Computed values

PBEsol predicts that ordered Cs0.75Rb0.25SrSb in I4mm, tetragonal has an electron effective mass of 0.22 electron masses. PBEsol gives bismuth indium telluride (Bi3InTe6) in Cmc21, orthorhombic (remark: doubtful: the gap is so narrow that the bands may be inverted) an electron effective mass of 0.11 electron masses.